DFT results

TlGaPAs in Pmm2, No. 25, +2% [001] uniaxial strain, lateral dimensions fixed by PET-MAD-S 1.6 (machine-learned potential) -> lowest optical phonon frequency at Γ (imaginary shown as negative) 52.96 cm^-1
alpha-CuInSe₂, at p = 1 GPa by LDA -> lowest optical phonon frequency at Γ (imaginary shown as negative) 56.07 cm^-1
1T-TiSe₂ by rev-vdW-DF2 -> lowest optical phonon frequency at Γ (imaginary shown as negative) 138.4 cm^-1
Y₂GeSiO₇ in Pm, No. 6 by MACE-MPA-0 (machine-learned potential) -> lowest optical phonon frequency at Γ (imaginary shown as negative) 90.49 cm^-1
CaAl2Si2-type BaCd₂As₂ in P-3m1, No. 164 by r2SCAN -> lowest optical phonon frequency at Γ (imaginary shown as negative) 57.14 cm^-1
TaSi₃Ge₄ in P-43m, No. 215 by PBE -> lowest optical phonon frequency at Γ (imaginary shown as negative) 67.56 cm^-1
Cu2PtNi in R3m by EAM (force field) -> lowest optical phonon frequency at Γ (imaginary shown as negative) 60.85 cm^-1
Sr₂PbSnO₆ in C2/m, No. 12 by SevenNet-0+D3(BJ) (machine-learned potential) -> lowest optical phonon frequency at Γ (imaginary shown as negative) 56.62 cm^-1
MoCrS₄ in P-6m2, No. 187 by LDA -> lowest optical phonon frequency at Γ (imaginary shown as negative) 38.94 cm^-1
In₃Ga₂AlN₆ in Cm, No. 8 by SevenNet-0 (machine-learned potential) -> lowest optical phonon frequency at Γ (imaginary shown as negative) 85.09 cm^-1
ScTaAl2As2 in F222 by LDA -> lowest optical phonon frequency at Γ (imaginary shown as negative) 101.2 cm^-1
Ca₃P₄ in Fdd2, No. 43 by PET-OMAD-S+D3(BJ) (machine-learned potential) -> lowest optical phonon frequency at Γ (imaginary shown as negative) 95.53 cm^-1
AlN, +0.8% isotropic strain within the (11-20) plane by PBE+D3 -> lowest optical phonon frequency at Γ (imaginary shown as negative) 235.7 cm^-1
In₂GaAlS₆ in P-6m2, No. 187, at p = 1 GPa by PBEsol -> lowest optical phonon frequency at Γ (imaginary shown as negative) -122.3 cm^-1
rutile TiO2 in P42/mnm by PBE (remark: doubtful) -> lowest optical phonon frequency at Γ (imaginary shown as negative) -92.60 cm^-1
ScGa₂AlN₄ in P4mm, No. 99 by MACE-MPA-0 (machine-learned potential) -> lowest optical phonon frequency at Γ (imaginary shown as negative) -120.6 cm^-1